Within r²SCAN, Co4Pd2Ni in R3m is found to have a DOS within ~0.2 eV of E<sub>F</sub> of 0.942 states/eV per atom, a spin polarisation in the vicinity of the Fermi level of -66.90 % and a highest spin moment of any atom of 2.098 μB.
CaY2ZrP4 in P2/m was studied in vdW-DF3-opt2, where its DOS within ~0.4 eV of E<sub>F</sub> equals 0.174 states/eV per atom.
Within HSE, CeRuSi<sub>3</sub> (100) in I4mm, No. 107 (8.3 Å slab) is found to have a DOS within ~0.2 eV of E<sub>F</sub> of 0.515 states/eV per atom.
AuIn<sub>3</sub>Zr<sub>4</sub> (110) in P4/mmm, No. 123 (6.6 Å slab) was studied in r²SCAN, where its surface energy per unit area equals 1.39 J/m².
Ti3Ir2Si3 in Cmcm was studied in optB88-vdW, where its DOS within ~0.4 eV of E<sub>F</sub> equals 0.671 states/eV per atom.
Within PBEsol+DMFT, Fe<sub>4</sub>Ir<sub>5</sub>V<sub>4</sub> (100) in I4/m, No. 87 (4.7 Å slab) is found to have a largest persistent d-electron local moment in the paramagnet of 2.401 μB and a largest instantaneous d-shell magnetic moment of 2.685 μB.
A neutral Si interstitial in Zr3Ni4Si4 in Immm (33-atom cell) was studied in r2SCAN+rVV10+SOC, where its DOS within ~0.4 eV of E<sub>F</sub> equals 0.407 states/eV per atom.
Within r²SCAN, Ni substituting for Pd in Pd2Cu2Sn in C2/m (1 in 12) is found to have an a-axis length of 8.028 Å, a cell length b of 4.009 Å, a lattice constant c of 5.759 Å, an average of the 12 shortest interatomic distances from the doping site of 2.706 Å and a volume change per atom of -1.093 %.
Within GGA-PBEsol, the (010) surface of Fe3Si4 in C2/m (9.0 Å film) (remark: doubtful) is found to have a highest spin moment of any atom of 1.712 μB.
Within EV93, Ca<sub>2</sub>Ni<sub>4</sub>P<sub>3</sub>Zn in P-4m2, No. 115 is found to have a DOS within ~0.4 eV of E<sub>F</sub> of 0.542 states/eV per atom.
Within GGA-PBEsol, CoNiSi (001) in Pnma, No. 62 (14.0 Å slab) is found to have an E<sub>vac</sub> − E<sub>F</sub> of 4.76 eV.
Within r2SCAN+SOC, a neutral Sc-on-Nb antisite defect (ScNb) in NbSc<sub>2</sub>Zn in P4/mmm, No. 123 (32 atoms/cell) is found to have a DOS within ~0.4 eV of E<sub>F</sub> of 0.863 states/eV per atom.
Substitutional Cd on the Au site (CdAu) (site 1 of 3) in Au<sub>5</sub>Ba<sub>4</sub>Sr in P4/mmm, No. 123 (10% Cd doping) was studied in HSE, where its DOS within ~0.4 eV of E<sub>F</sub> equals 0.677 states/eV per atom.
Substitutional Bi on the Sn site (BiSn) (next to 3 S and 3 Se) in NbS<sub>8</sub>Se<sub>2</sub>Sn<sub>4</sub> in P-3m1, No. 164 (1/16 substitution) was studied in r2SCAN+D3(BJ), where its DOS within ~0.4 eV of E<sub>F</sub> equals 0.200 states/eV per atom.
Within GGA-PBEsol, Al<sub>4</sub>As<sub>3</sub>InSb<sub>2</sub> (100) in Imm2, No. 44 (8.4 Å slab) is found to have an IP of 4.87 eV.
Mg3ZrIr4 in P4/mmm was studied in r²SCAN, where its a-axis length equals 4.436 Å and its lattice constant c equals 6.291 Å.
The (11-20) surface of Cd2ZnSSe2 in P3m1 (10.3 Å film) was studied in HSE, where its surface energy per unit area equals 0.33 J/m².
FePt<sub>2</sub>Zr<sub>5</sub> (100) in Pbam, No. 55 (10.7 Å slab) was studied in r2SCAN+rVV10, where its surface energy per unit area equals 1.77 J/m².
A neutral In-on-Ga antisite defect (InGa) in GaIn<sub>6</sub> in C2/m, No. 12 (28-atom cell, In-rich growth conditions) was studied in MACE-MPA-0 (machine-learned potential) (remark: doubtful: it relaxed to a cell whose proportions differ from the given one's by over 8%), where its formation enthalpy equals 0.02 eV.
Within HSE, substitutional Zr on the Ca site (ZrCa) in CaCo<sub>4</sub>P<sub>2</sub> in P4<sub>2</sub>/mnm, No. 136 (1/4 substitution) (remark: doubtful: the cell isn't fully relaxed) is found to have a DOS within ~0.4 eV of E<sub>F</sub> of 0.512 states/eV per atom.
Within GGA-PBEsol, a neutral Mg-on-Sn antisite defect (MgSn) (site 3 of 4) in a sheet of MgO<sub>6</sub>Sn<sub>4</sub>Zn (36 atoms/cell) (remark: doubtful) is found to have an IP of 5.06 eV.
Substitutional Te on the S site (TeS) (site 1 of 3) in orpiment (As<sub>2</sub>S<sub>3</sub>) (1/24 substitution) was studied in optB86b-vdW (remark: doubtful: it includes the strain energy of another functional's geometry), where its substitution energy equals 0.51 eV.
Within r²SCAN, Ca<sub>4</sub>LaSe<sub>5</sub> (110) in I4/mmm, No. 139 (8.9 Å slab) is found to have an average nearest-neighbour interatomic distance of 2.921 Å, a distance between the top and bottom atomic planes of the slab of 6.309 Å and a shortest interatomic distance of 2.869 Å.
Within r²SCAN, Ca<sub>5</sub>MgS<sub>6</sub> (010) in C2/m, No. 12 (11.8 Å slab) is found to have a surface energy per unit area of 1.00 J/m².
The (100) surface of LaNi2SnP in P4/nmm (10.6 Å film) was studied in GGA-PBEsol, where its DOS within ~0.2 eV of E<sub>F</sub> equals 0.664 states/eV per atom.
Within HSE, substitutional Si on the As site (SiAs) in CsH<sub>6</sub>AsC<sub>2</sub>Se<sub>2</sub> in C2/c, No. 15 (1/4 substitution) is found to have a theoretical maximum gap around the Fermi energy of 1.849 eV, a theoretical E<sub>gap</sub> (HOMO-LUMO) of 1.640 eV, a net magnetic moment of the simulation cell (spin only) of 1 μB and a highest spin moment of any atom of 0.276 μB.
A neutral Ag-on-Al antisite in AgAlSnTe4 in I-4 (35-atom cell, from the pure elements) was studied in WC (remark: doubtful: it includes the strain energy of another functional's geometry), where its formation enthalpy equals 2.09 eV.
Within HSE, substitutional Ti on the Y site (TiY) (site 2 of 3) in InN<sub>6</sub>Sc<sub>2</sub>Y<sub>3</sub> in Cm, No. 8 (1/6 substitution) is found to have a theoretical maximum gap around the Fermi energy of 1.401 eV and a theoretical E<sub>gap</sub> (HOMO-LUMO) of 0.000 eV.
Within GGA-PBEsol, substitutional Ge on the Cu site (GeCu) in CuO<sub>2</sub>Sr in Cmcm, No. 63 (1/8 substitution) is found to have a DOS within ~0.4 eV of E<sub>F</sub> of 0.197 states/eV per atom.
Within vdW-DF3-opt1, substitutional Te on the Bi site (TeBi) in Bi<sub>2</sub>Ge<sub>3</sub>O<sub>9</sub> in P6<sub>3</sub>/m, No. 176 (1/4 substitution) is found to have a theoretical maximum gap around the Fermi energy of 2.803 eV and a theoretical E<sub>gap</sub> (HOMO-LUMO) of 0.000 eV.
AgPt<sub>8</sub> (0001) in P-31m, No. 162 (13.6 Å slab) was studied in DFT-LDA (remark: doubtful: it includes the strain energy of another functional's geometry), where its surface energy per unit area equals 1.97 J/m².
Within r²SCAN, the (010) surface of Au4InSn2 in Pbam (15.6 Å film) is found to have an E<sub>vac</sub> − E<sub>F</sub> of 4.41 eV.